First-principles data

When YMn2Ga2C (P4/mmm) (-2% uniaxial strain along [100]) is calculated with DFT-HSE06, the magnetization M is 1.0 μB per atom.

We ran DFT-PBEsol on HfVSi2O7 (C2) (at 4.5 GPa) and found that its magnetization M is 0.3 μB per atom.